Calculated properties

HfTa4 (space group C2/m) by DFT-LDA -> electronic DOS in a window of about ±0.2 eV centered on the Fermi energy 1.479 states/eV per atom
Cs2TeF4Cl2 (space group I4/mmm) by r²SCAN -> hole effective mass (harmonic mean over directions) 2.766 mₑ